Calculated properties

Crystal  Case  Functional  Remark  Result
amorphous SiO2 with an amorphous Al2O3 overlayer  O atom (bonded to 3 Al at 1.78 to 1.94 Å; 3.5 Å from the defect's centre; 3.7 Å into the amorphous Al2O3 from the other interface) at an O vacancy (charge 0; 4.4 Å into the amorphous Al2O3 from the interface) in a stack  r2SCAN ΔSCF on HSE06 geometries  atoms' shifts narrowly missed their lab check; one small model of the interface; includes a wider rearrangement of the stack; atoms move off their sites  core-level O 1s binding-energy shift (relative to the same atom without the defect) 0.15 eV
a-InGaZnO (In:Ga:Zn = 2:3:1)  O atom (neighbours In at 2.08 Å (which has 6 O), In at 2.09 Å (6 O), In at 2.14 Å (6 O)), pristine, quenched model 7  HSE06 ΔSCF on r2SCAN geometries  not checked against measurements; a learned potential made the glass  core-level O 1s binding-energy shift (relative to its element's mean in the defect-free film) -0.60 eV
amorphous HfO2 on amorphous Al2O3  O atom (bonded to 2 Al at 1.74 to 1.76 Å with an angle of 112°; 3.4 Å from the defect's centre; 4.8 Å into the amorphous Al2O3 from the other interface) at an O vacancy (charge 0; 5.1 Å into the amorphous Al2O3 from the interface) in a stack  PBEsol ΔSCF on HSE06 geometries  atoms' shifts narrowly missed their lab check; one small model of the interface  core-level O 1s binding-energy shift (relative to the mean line inside the amorphous Al2O3 without the defect) -0.47 eV; initial-state part of the O 1s shift (relative to the mean line inside the amorphous Al2O3 without the defect) -0.34 eV; final-state (screening) part of the O 1s shift (relative to the mean line inside the amorphous Al2O3 without the defect) -0.13 eV
amorphous Al2O3 on amorphous InGaZn4O7  O atom (bonded to 1 H at 0.97 Å, 2 Zn at 1.99 to 2.05 Å and 1 In at 2.22 Å; bonded to the added H; 6.7 Å into the amorphous InGaZn4O7 from the other interface) at interstitial H (charge +1; 6.9 Å into the amorphous InGaZn4O7 from the interface) in a stack  HSE06 ΔSCF  atoms' shifts narrowly missed their lab check; one small model of the interface; atoms move off their sites  core-level O 1s binding-energy shift (relative to the mean line inside the amorphous InGaZn4O7 without the defect) 1.68 eV
amorphous InGaZnO4 with an amorphous SiO2 overlayer  O atom (bonded to 1 H at 0.96 Å and 2 In at 2.10 to 2.19 Å; bonded to the added H; 4.0 Å into the amorphous InGaZnO4 from the interface) at an O vacancy with added 2 H (charge +4; 6.0 Å into the amorphous InGaZnO4 from the interface) in a stack  PBEsol ΔSCF on HSE06 geometries  atoms' shifts narrowly missed their lab check; one small model of the interface; includes a wider rearrangement of the stack; an unsure alignment; the passivant doesn't stay bonded at the defect  core-level O 1s binding-energy shift (relative to the mean line inside the amorphous InGaZnO4 without the defect) 1.77 eV; initial-state part of the O 1s shift (relative to the mean line inside the amorphous InGaZnO4 without the defect) 1.09 eV; final-state (screening) part of the O 1s shift (relative to the mean line inside the amorphous InGaZnO4 without the defect) 0.68 eV
a-InGaZnO (In:Ga:Zn = 2:1:1)  random atom, in the absence of defects  LAK ΔSCF on r2SCAN geometries  not checked against measurements; a learned potential made the glass  core-level O 1s binding-energy shift (relative to its element's mean in the defect-free film, mean over the 7 sites where it's bonded to 3 In and 1 Ga) 0.17 eV; core-level O 1s binding-energy shift (relative to its element's mean in the defect-free film, mean over the 7 sites where it's bonded to 4 In) -0.20 eV; core-level O 1s binding-energy shift (relative to its element's mean in the defect-free film, mean over the 4 sites where it's bonded to 1 In, 2 Ga and 1 Zn) 0.59 eV
amorphous oxide of In and Zn in the atomic ratio 1:2  hydroxyl's O at an O vacancy holding two H (charge +2)  r2SCAN ΔSCF  a learned potential made the glass; without the cell's charged background, about 0.2 eV higher per unit of positive charge  core-level O 1s binding-energy shift (relative to its element's mean in the defect-free film, mean over 7 sites) 1.45 eV; core-level O 1s binding-energy shift (relative to its element's mean in the defect-free film, lowest of 7 sites) 0.85 eV; core-level O 1s binding-energy shift (relative to its element's mean in the defect-free film, highest of 7 sites) 1.95 eV
clean, distorted cubic TaN(100) surface  O atom (bonded to O, and to Ta of the surface; one of 2 alike) of intact adsorbed O3, surface coverage 0.65 nm⁻²  r2SCAN ΔSCF on r2SCAN+rVV10 geometries  not checked against measurements; the thin slab distorts; the surface is metastable, as it has a lower form; the slab is probably too thin, so it may be 0.4 eV off; at best metastable, as a reacted form is lower  core-level O 1s binding-energy shift (relative to O bonded to O in gaseous O3, after adding the adsorbate-free surface's work function) -7.19 eV; initial-state part of the O 1s shift (relative to O bonded to O in gaseous O3, after adding the adsorbate-free surface's work function) -2.80 eV; final-state (screening) part of the O 1s shift (relative to O bonded to O in gaseous O3, after adding the adsorbate-free surface's work function) -4.39 eV
amorphous oxide of In and Zn in the atomic ratio 1:1  O atom (of a hydroxyl; neighbours In at 2.19 Å (which has 5 O), In at 2.27 Å (6 O), In at 2.29 Å (6 O); H at 0.987 Å; 0.99 Å from the defect) at interstitial H (charge +1; as a hydroxyl; nearest metals In at 2.6 Å, In at 2.7 Å, In at 2.8 Å, Zn at 3.0 Å and In at 3.1 Å)  LAK ΔSCF on r2SCAN geometries  a learned potential made the glass; without the cell's charged background, about 0.2 eV higher per unit of positive charge  core-level O 1s binding-energy shift (relative to its element's mean in the defect-free film) 1.66 eV
amorphous In-Ga oxide (In:Ga = 1:2)  O atom (neighbours Ga at 1.84 Å (which has 4 O), Ga at 1.91 Å (4 O), Ga at 1.94 Å (3 O); 2.43 Å from the defect) at an O vacancy (charge 0; the missing O was bonded to 2 In and 1 Ga; nearest metals Ga at 1.4 Å, In at 2.1 Å, In at 2.5 Å, Ga at 2.9 Å and Ga at 3.3 Å)  r2SCAN ΔSCF  not checked against measurements; a learned potential made the glass  core-level O 1s binding-energy shift (relative to its element's mean in the defect-free film) 0.36 eV
amorphous oxide of Ga and Zn in the atomic ratio 1:2  O atom (neighbours Ga at 1.87 Å (which has 4 O), Zn at 1.90 Å (4 O), Zn at 2.03 Å (4 O); 3.64 Å from the defect) at an O vacancy (charge 0; the missing O was bonded to 1 Ga and 2 Zn; nearest metals Zn at 1.3 Å, Ga at 1.6 Å, Zn at 2.2 Å, Zn at 3.4 Å and Ga at 3.4 Å)  r2SCAN ΔSCF  not checked against measurements; a learned potential made the glass  core-level O 1s binding-energy shift (relative to its element's mean in the defect-free film) -0.69 eV
(001)Si/SiO2 structure (model no. 3)  O atom (bonded to 2 Si at 1.60 Å with an angle of 156°; 2.9 Å from the defect's centre; 4.6 Å into the amorphous SiO2 from the other interface) at an O dangling bond (backed by one Si) with F in place of the O (charge 0; 5.4 Å into the amorphous SiO2 from the interface) in a stack  PBEsol ΔSCF on HSE06 geometries  atoms' shifts narrowly missed their lab check; one small model of the interface  core-level O 1s binding-energy shift (relative to the mean line inside the amorphous SiO2 without the defect) -0.11 eV; initial-state part of the O 1s shift (relative to the mean line inside the amorphous SiO2 without the defect) -0.12 eV; final-state (screening) part of the O 1s shift (relative to the mean line inside the amorphous SiO2 without the defect) 0.01 eV
a-InGaZnO (In:Ga:Zn = 1:3:6)  O atom (neighbours Zn at 1.90 Å (which has 4 O), Zn at 1.93 Å (4 O), Zn at 2.06 Å (4 O), Ga at 2.06 Å (5 O); 3.17 Å from the defect) at interstitial H (charge -1; as H on metal; nearest metals Zn at 1.7 Å, Zn at 1.9 Å, Zn at 2.0 Å, Zn at 3.1 Å and Zn at 3.4 Å)  LAK ΔSCF on r2SCAN geometries  not checked against measurements; a learned potential made the glass; usually not the lowest form at this charge; includes a lasting rearrangement of the glass; without the cell's charged background, about 0.2 eV higher per unit of positive charge  core-level O 1s binding-energy shift (relative to its element's mean in the defect-free film) -0.26 eV
amorphous ZrO2 on amorphous Al2O3  O atom (bonded to 2 Al at 1.80 to 1.83 Å and 1 Zr at 2.17 Å; 4.7 Å from the defect's centre; 0.1 Å into the amorphous ZrO2 from the interface) at an O vacancy (charge +2; 0.9 Å into the amorphous Al2O3 from the interface) in a stack  r2SCAN ΔSCF on HSE06 geometries  atoms' shifts narrowly missed their lab check; one small model of the interface; includes a wider rearrangement of the stack; atoms move off their sites  core-level O 1s binding-energy shift (relative to the same atom without the defect) 1.13 eV
amorphous oxide of In and Zn in the atomic ratio 5:1  O atom (neighbours In at 2.08 Å (which has 5 O), In at 2.12 Å (5 O), In at 2.15 Å (6 O); 3.88 Å from the defect) at an O vacancy (charge 0; the missing O was bonded to 3 In; nearest metals In at 1.6 Å, In at 1.7 Å, In at 2.0 Å and In at 3.8 Å)  LAK ΔSCF on r2SCAN geometries  not checked against measurements; a learned potential made the glass  core-level O 1s binding-energy shift (relative to its element's mean in the defect-free film) -0.73 eV
clean, symmetrically dimerized (2×1) diamond(100) surface  O atom (bonded to H and C; donating an H bond to O) of intact adsorbed acetylacetone (enol), surface coverage 0.99 nm⁻²  PBEsol ΔSCF on r2SCAN+rVV10 geometries  not checked against measurements; at best metastable, as a reacted form is lower  core-level O 1s binding-energy shift (relative to O bonded to H and C in gaseous Hacac) -1.28 eV